First-principles data

orthorhombic La1 N4 Y3 (space group Cmmm), (001) plane strained biaxially by -1% by PBEsol → largest N–ligand distance in the first coordination shell 2.528 Å, strain along the (001) plane normal 0.610 %
orthorhombic C1 Hf4 N3 (space group Cmmm) by PBEsol → largest N–ligand distance in the first coordination shell 2.277 Å
β-TaNO (space group P21/c), -3.6% uniaxial strain along [001] by PBE → largest N–ligand distance in the first coordination shell 2.146 Å, average transverse strain 0.864 %
monoclinic Ga6 N8 Si1 Zn1 (space group Pm), 9 GPa by PBEsol → largest N–ligand distance in the first coordination shell 2.057 Å, volume change -4.194 %
monoclinic Ge3 N8 Si1 Sn2 (space group Cm), under uniaxial strain of -1.2% in the [001] direction by PBEsol → largest N–ligand distance in the first coordination shell 2.125 Å, average transverse strain 0.273 %
orthorhombic In2 N5 Sc2 Y1 (space group Immm), (100) plane strained biaxially by +2% by PBEsol → largest N–ligand distance in the first coordination shell 2.385 Å, strain along the (100) plane normal -0.989 %
monoclinic As1 B3 Ga1 N3 (space group Cm), 2 GPa by rev-vdW-DF2 → largest N–ligand distance in the first coordination shell 1.579 Å, volume change -4.578 %
monoclinic La5 N4 Sb1 (space group C2/m), (010) plane strained biaxially by -1.5% by PBEsol → largest N–ligand distance in the first coordination shell 2.712 Å, strain along the (010) plane normal 1.219 %
orthorhombic Mo1 N6 Ta2 W3 (space group Amm2), under uniaxial strain of +1.5% in the [010] direction by PBE → largest N–ligand distance in the first coordination shell 2.237 Å, average transverse strain -0.330 %
AsAl2BN4 (space group Pm), +1.5% biaxial strain in the (001) plane by PBE → largest N–ligand distance in the first coordination shell 2.083 Å, strain along the (001) plane normal -0.957 %
orthorhombic Cr1 Mo1 N2 (space group Pmm2), (001) plane strained biaxially by -1.5% by PBEsol → largest N–ligand distance in the first coordination shell 2.112 Å, strain along the (001) plane normal 0.945 %
monoclinic Ga2 In1 N3 (space group Cm), (100) plane strained biaxially by +1% by PBE → largest N–ligand distance in the first coordination shell 2.216 Å, strain along the (100) plane normal -0.783 %
β-NaFeO2-type zinc germanium nitride, (100) plane strained biaxially by -1% by PBE → largest N–ligand distance in the first coordination shell 2.054 Å, strain along the (100) plane normal 0.661 %
monoclinic Hf1 N8 Ti1 Zr6 (space group P2/m), under uniaxial strain of +3% in the [010] direction by r²SCAN → largest N–ligand distance in the first coordination shell 2.316 Å, average transverse strain -0.800 %
orthorhombic Al2 Hf3 N2 Zr3 (space group Amm2), (100) plane strained biaxially by +3.6% by PBEsol → largest N–ligand distance in the first coordination shell 2.314 Å, strain along the (100) plane normal -2.341 %
MgGeN2 (space group P21/c), -1% biaxial strain in the (010) plane by PBEsol → largest N–ligand distance in the first coordination shell 2.123 Å, strain along the (010) plane normal 1.072 %
orthorhombic As1 B2 Ga2 N3 (space group Pmm2) by rev-vdW-DF2 → largest N–ligand distance in the first coordination shell 1.797 Å
Sc2InAlN4 (space group Cm), at 5 GPa by PBE → largest N–ligand distance in the first coordination shell 2.341 Å, volume change -2.431 %
monoclinic F3 N3 Sb4 (space group C2/m), 6 GPa by PBEsol → largest N–ligand distance in the first coordination shell 2.951 Å, volume change -9.300 %
monoclinic Ge3 N8 Si3 (space group Cc), (001) plane strained biaxially by +3% by PBEsol → largest N–ligand distance in the first coordination shell 1.903 Å, strain along the (001) plane normal -1.686 %
HfZr2TiN4 (space group P2/m), +2.4% biaxial strain in the (001) plane by r²SCAN → largest N–ligand distance in the first coordination shell 2.304 Å, strain along the (001) plane normal -1.932 %
orthorhombic N8 Si6 Sr1 (space group Imm2) by PBEsol → largest N–ligand distance in the first coordination shell 1.766 Å
orthorhombic Ce1 N1 O4 (space group Cmcm) by PBE → largest N–ligand distance in the first coordination shell 1.296 Å
orthorhombic C2 N3 Nb3 Ta2 (space group Amm2) by r²SCAN → largest N–ligand distance in the first coordination shell 2.291 Å
monoclinic In3 N7 Sc4 (space group C2/m), under uniaxial strain of -1% in the [010] direction by PBE → largest N–ligand distance in the first coordination shell 2.370 Å, average transverse strain 0.296 %
orthorhombic Ga1 N8 Sc4 Y3 (space group Pmmm), under uniaxial strain of -1% in the [100] direction by PBEsol → largest N–ligand distance in the first coordination shell 2.383 Å, average transverse strain 0.218 %
monoclinic N7 Ti4 Zr3 (space group C2/m), under uniaxial strain of -1.6% in the [001] direction by PBEsol → largest N–ligand distance in the first coordination shell 2.257 Å, average transverse strain 0.362 %
Sc5AlN6 (space group C2/m), -2% biaxial strain in the (001) plane by PBE → largest N–ligand distance in the first coordination shell 2.277 Å, strain along the (001) plane normal 0.928 %
Sc6InN7 (space group Immm) by LDA → largest N–ligand distance in the first coordination shell 2.300 Å
orthorhombic C2 Cr1 N2 W3 (space group Fmm2), (001) plane strained biaxially by -2.4% by PBEsol → largest N–ligand distance in the first coordination shell 2.190 Å, strain along the (001) plane normal 1.461 %
orthorhombic Mo1 N8 Nb7 (space group Pmm2), (010) plane strained biaxially by +1.6% by r²SCAN → largest N–ligand distance in the first coordination shell 2.243 Å, strain along the (010) plane normal -0.840 %
triclinic Ca4 Hf1 N4 (space group P-1), (100) plane strained biaxially by -1% by r²SCAN → largest N–ligand distance in the first coordination shell 2.083 Å, strain along the (100) plane normal 0.885 %